Simulation summary

We ran RPBE on a single Ag atom adsorbed at an A-type, square-microfaceted step of Al(111) and found that its total-energy difference, adatom at the base of the step minus adatom on the terrace is -0.526 eV.
When the V_Ni-Oᵢ complex in orthorhombic Ni₂Si (Pnma) (vacant Ni 4c position whose closest neighbor is Si, 2.32 Å away) is calculated with r²SCAN, the ΔV_rel, 192-site supercell is 4.5 Å³, the d_min(defect–Si) is 1.71 Å, the distance from the O defect atom to the center of the vacant site is 1.57 Å and the Bader charge of the O defect atom is -1.62 e.